At the r2SCAN+rVV10 level, C16H22Br6F2N2Pb (P-1) shows an atomic volume of 12 A^3/atom.
According to r²SCAN, intermetallic PtPd2Zn6 (C2/m) ((001) in-plane biaxial strain of -2.25%) has a near-Fermi-level density of states (DOS, window half-width ≈ 0.2 eV) of 0.249 states/eV per atom, an energy relative to the unstrained structure of 4.140 meV per atom and an average in-plane stress (tensile positive) of -2.239 GPa.
At the LDA level, AlB2-type TaB2 ((10-10) in-plane biaxial strain of +3%) shows a near-Fermi-level density of states (DOS, window half-width ≈ 0.2 eV) of 0.361 states/eV per atom and a ⟨vF⟩ of 8.236 10⁵ m/s.
At the r²SCAN level, lithium strontium niobium oxide (Li2SrNb2O7) (I4/mmm) ((001) in-plane biaxial strain of -0.5%) shows an energy relative to the unstrained structure of 0.674 meV per atom and an average in-plane stress (tensile positive) of -1.712 GPa.
At the EAM (force field) level, intermetallic MoFe4Au (F-43m) shows a polycrystalline longitudinal sound velocity of 5.350 km/s, a S-wave velocity of the polycrystalline material of 2.760 km/s and a Debye temperature derived from elastic moduli of 389.4 K.
According to r²SCAN, L12 NbAl3 has a calculated E_gap of 0.0 eV. As measured, NbAl3 (tI8 (Al3Ti type), I4/mmm) has a band gap of 0 eV (a metal, no gap).
According to HSE06, B1-MoN (Fm-3m) has a calculated E_gap of 0.0 eV. Measurements on MoN (Fm-3m) find a band gap of 0 eV (B1, a metal, no gap).
At the PBEsol level, CuSbF6 (P3m1) (remark: doubtful) shows an energy relative to the R-3 ordering of 46.07 meV per atom.